First-principles data

La6CuAgAl6Si4 (space group P-62m)
functional: r2SCAN
calculated energy band gap: 0.00 eV

ordered SrPbSi0.5Ge0.5 (space group #74), cell parameters taken from Sr2Ca2SiGe
functional: HSE06
calculated energy band gap: 0.00 eV

Zr8Ir5RhCo2 (space group Cm)
functional: HISS
calculated energy band gap: 0.00 eV

ordered Sb2S0.5Se0.5Te2, two-dimensional (2D) nanosheet
functional: revTPSS
calculated energy band gap: 0.83 eV